DFT results

| compound | symmetry | functional | result |
|---|---|---|---|
| Fr3Rb2AuSb2 | R-3m | r2SCAN+rVV10 | electric field gradient (EFG) Vzz at rubidium nuclei 2.87 ×10²¹ V/m²; rubidium electric field gradient (EFG) asymmetry parameter 0.00; magnitude of the Rb quadrupole coupling constant 9.28 MHz; frequency of the uppermost Rb NQR line 4.64 MHz; electric field gradient (EFG) Vzz at antimony nuclei 13.3 ×10²¹ V/m²; antimony electric field gradient (EFG) asymmetry parameter 0.00 |
| RaAg6Cl8 | R-3 | r2SCAN+rVV10 | electric field gradient (EFG) Vzz at silver nuclei 6.60 ×10²¹ V/m²; silver electric field gradient (EFG) asymmetry parameter 0.89; electric field gradient (EFG) Vzz at radium nuclei 0.73 ×10²¹ V/m²; radium electric field gradient (EFG) asymmetry parameter 0.00 |
| NiSiF6·6H2O | R-3 | r2SCAN+U+rVV10 | electric field gradient (EFG) Vzz at oxygen nuclei -14.3 ×10²¹ V/m²; oxygen electric field gradient (EFG) asymmetry parameter 0.71; magnitude of the O quadrupole coupling constant 8.86 MHz; frequency of the uppermost O NQR line 2.46 MHz; electric field gradient (EFG) Vzz at fluorine nuclei 10.8 ×10²¹ V/m²; fluorine electric field gradient (EFG) asymmetry parameter 0.10 |
| Sr6Sb2PS | P21/c | r2SCAN+rVV10 | electric field gradient (EFG) Vzz at antimony nuclei -6.56 ×10²¹ V/m²; antimony electric field gradient (EFG) asymmetry parameter 0.55; magnitude of the Sb quadrupole coupling constant 86.2 MHz; frequency of the uppermost Sb NQR line 24.6 MHz; electric field gradient (EFG) Vzz at phosphorus nuclei -2.26 ×10²¹ V/m²; phosphorus electric field gradient (EFG) asymmetry parameter 0.87 |
| SrTa2Nb2O6 | P4/mmm | r2SCAN | electric field gradient (EFG) Vzz at strontium nuclei 0.04 ×10²¹ V/m²; strontium electric field gradient (EFG) asymmetry parameter 0.00; magnitude of the Sr quadrupole coupling constant 0.321 MHz; frequency of the uppermost Sr NQR line 0.054 MHz; electric field gradient (EFG) Vzz at tantalum nuclei -27.4 ×10²¹ V/m²; tantalum electric field gradient (EFG) asymmetry parameter 0.00 |
| CrCoRh4Ga2 | P4/mmm | r2SCAN | electric field gradient (EFG) Vzz at chromium nuclei 1.04 ×10²¹ V/m²; chromium electric field gradient (EFG) asymmetry parameter 0.00; magnitude of the Cr quadrupole coupling constant 3.77 MHz; frequency of the uppermost Cr NQR line 1.88 MHz; electric field gradient (EFG) Vzz at cobalt nuclei -0.01 ×10²¹ V/m²; electric field gradient (EFG) Vzz at rhodium nuclei 2.80 ×10²¹ V/m² |
| La4GeSi | Pmmn | r2SCAN | electric field gradient (EFG) Vzz at germanium nuclei 3.06 ×10²¹ V/m²; germanium electric field gradient (EFG) asymmetry parameter 0.26; magnitude of the Ge quadrupole coupling constant 14.5 MHz; frequency of the uppermost Ge NQR line 2.41 MHz; electric field gradient (EFG) Vzz at silicon nuclei 0.66 ×10²¹ V/m²; silicon electric field gradient (EFG) asymmetry parameter 0.82 |
| CsNaInI3 | P21/m | r2SCAN+rVV10 | electric field gradient (EFG) Vzz at cesium nuclei -3.30 ×10²¹ V/m²; cesium electric field gradient (EFG) asymmetry parameter 0.55; magnitude of the Cs quadrupole coupling constant 0.273 MHz; frequency of the uppermost Cs NQR line 0.057 MHz; electric field gradient (EFG) Vzz at sodium nuclei -0.24 ×10²¹ V/m²; sodium electric field gradient (EFG) asymmetry parameter 0.68 |
| EuTaO4 | P2/c | r2SCAN | electric field gradient (EFG) Vzz at tantalum nuclei -26.9 ×10²¹ V/m²; tantalum electric field gradient (EFG) asymmetry parameter 0.29; magnitude of the Ta quadrupole coupling constant 2059 MHz; frequency of the uppermost Ta NQR line 437 MHz |
| SrPdCuAl5 | Imm2 | r2SCAN | electric field gradient (EFG) Vzz at strontium nuclei 5.74 ×10²¹ V/m²; strontium electric field gradient (EFG) asymmetry parameter 0.07; magnitude of the Sr quadrupole coupling constant 42.4 MHz; frequency of the uppermost Sr NQR line 7.06 MHz; electric field gradient (EFG) Vzz at copper nuclei -0.47 ×10²¹ V/m²; copper electric field gradient (EFG) asymmetry parameter 0.17 |
| LaGa4Am3O12 | Pm | r2SCAN | electric field gradient (EFG) Vzz at lanthanum nuclei 14.8 ×10²¹ V/m²; lanthanum electric field gradient (EFG) asymmetry parameter 0.59; magnitude of the La quadrupole coupling constant 73.5 MHz; frequency of the uppermost La NQR line 15.2 MHz |
| CuMnI4 | I-4 | r2SCAN+U+rVV10 | electric field gradient (EFG) Vzz at copper nuclei -4.64 ×10²¹ V/m²; copper electric field gradient (EFG) asymmetry parameter 0.00; magnitude of the Cu quadrupole coupling constant 24.7 MHz; frequency of the uppermost Cu NQR line 12.3 MHz; electric field gradient (EFG) Vzz at manganese nuclei 0.77 ×10²¹ V/m²; manganese electric field gradient (EFG) asymmetry parameter 0.00 |
| In2AmTe4 | Cccm | r2SCAN+rVV10 | electric field gradient (EFG) Vzz at indium nuclei -4.27 ×10²¹ V/m²; indium electric field gradient (EFG) asymmetry parameter 0.73; magnitude of the In quadrupole coupling constant 79.8 MHz; frequency of the uppermost In NQR line 12.7 MHz |
| ZrRhAl | P-62m | r2SCAN | electric field gradient (EFG) Vzz at zirconium nuclei 3.03 ×10²¹ V/m²; zirconium electric field gradient (EFG) asymmetry parameter 0.26; magnitude of the Zr quadrupole coupling constant 12.9 MHz; frequency of the uppermost Zr NQR line 3.82 MHz; electric field gradient (EFG) Vzz at aluminum nuclei 0.64 ×10²¹ V/m²; aluminum electric field gradient (EFG) asymmetry parameter 0.53 |
| Cs2KCd2Cl7 | I4/mmm | r2SCAN+rVV10 | electric field gradient (EFG) Vzz at cesium nuclei -1.58 ×10²¹ V/m²; cesium electric field gradient (EFG) asymmetry parameter 0.00; magnitude of the Cs quadrupole coupling constant 0.131 MHz; frequency of the uppermost Cs NQR line 0.028 MHz; electric field gradient (EFG) Vzz at potassium nuclei 0.19 ×10²¹ V/m²; potassium electric field gradient (EFG) asymmetry parameter 0.00 |
| PbB5O7F3 | Cmc21 | r2SCAN | electric field gradient (EFG) Vzz at lead nuclei 14.8 ×10²¹ V/m²; lead electric field gradient (EFG) asymmetry parameter 0.20 |